When interstitial Cl in rock-salt PbSe in Fm-3m is calculated with HSE06, the minimum Cl–Pb interatomic distance in charge state -1 is 2.82 Å.